Compound & Symmetry & System & Method & Remark & Result \\
\hline
CsYIn$_{2}$Br$_{3}$Cl$_{3}$ & P1 & - & MS1 & doubtful & harmonic mean of the directional hole effective masses 1.895 m_e \\
Hf$_{2}$N & P$\bar{3}$m1 & - & optPBE-vdW & - & E$_{f}$ -1.3 eV per atom \\
zinc-blende Sn$_{0.5}$Ge$_{0.5}$ & - & - & DFT (r2SCAN) & - & cell volume per atom 29 Å³/atom \\
LaAuSe$_{2}$ & Pnnm & -1.5% biaxial strain in the (010) plane & DFT-PBEsol & - & E$_{strain}$ 1.262 meV atom⁻¹; average in-plane stress (σ$_{xx}$ + σ$_{yy}$)/2 (tensile > 0) -0.489 GPa \\
ordered Mg$_{0.5}$Zn$_{0.5}$Se & P3m1 & -3% uniaxial strain along [0001] & PBEsol+D3+SOC & - & calculated E$_{g}$ 1.4 eV \\
ordered Ge$_{0.5}$Si$_{0.5}$C & R3m & at 5 GPa & r2SCAN+D3(BJ) & - & cell volume per atom 11 Å³/atom \\
La3ZnIn2 & P4/mmm & +2.25% biaxial strain in the (001) plane, other dimensions held & PET-MAD-S 1.6 (machine-learned potential) & - & frequency of the lowest Γ-point optical mode (negative values denote imaginary frequencies) 42.98 cm⁻¹ \\
GeIn$_{2}$Te$_{4}$ & R3m & - & r2SCAN+rVV10 & without LO-TO splitting & maximum zone-center phonon frequency (no LO-TO splitting) 192 cm⁻¹ \\
B19 TiPt & Pmma & +2% biaxial strain in the (001) plane & hybrid DFT (HSE06) & - & frequency of the lowest Γ-point optical mode (negative values denote imaginary frequencies) 70.23 cm⁻¹ \\
Mg$_{2}$ZnO$_{3}$ & I4/mmm & -2.4% uniaxial strain along [110] & AM05 & - & E$_{strain}$ 4.443 meV atom⁻¹; uniaxial stress (tension positive) -6.291 GPa \\
chalcopyrite CuAlS$_{2}$ & - & - & DFT (r2SCAN) & - & highest zone-center phonon frequency of the computed cell 442.0 cm⁻¹ \\
ordered ScZn$_{0.75}$Mg$_{0.25}$ & R$\bar{3}$m & - & revTPSS & - & density of electronic states g(E) within roughly 0.2 eV on either side of the Fermi level 0.928 states/eV per atom \\